We ran optB88-vdW//r²SCAN+rVV10 on the reaction [C2H3O2]* + Ru(cymene)(chd) → [C2H3O2]Ru(cymene)* + chd (Ru(cymene)(chd) = (1,3-cyclohexadiene)(p-cymene)ruthenium) at a full inhibitor layer of acetic acid (bound by AcOH + OH* → C2H3O2* + H2O; 3.4 per nm²) on amorphous SiO2 with 4.1 OH per nm² (1.45 nm² cell) (remark: not checked against measurements; one patch of a glass that a learned potential made; the slab has a lower form) and found that its reaction energy (from the separated reactants to the separated products) is 2.29 eV. When the reaction RuO(Cp)* → Ru(Cp)* + O* on Ru(10-15) is calculated with r²SCAN+rVV10//rev-vdW-DF2 (remark: this method puts whole depositions too far uphill), the reaction energy (each species adsorbed separately) is -0.80 eV. When Si2H6_ads + Cl_ads → SiH3SiH2_ads + HCl_ads on the Si termination of hexagonal MoSi2(10-11) is calculated with rev-vdW-DF2 (remark: not checked against measurements; a bond is so stretched that an adsorbate may be little more than its pieces), the reaction energy (each species adsorbed separately) is 0.36 eV. We ran RPBE//rev-vdW-DF2 on the reaction AlH2(acac)* → AlH(acac)* + H* on Ir(111) (acac: acetylacetonate) (remark: this method puts whole depositions too far uphill; a bond is so stretched that an adsorbate may be little more than its pieces) and found that its reaction energy (each species adsorbed separately) is 0.04 eV.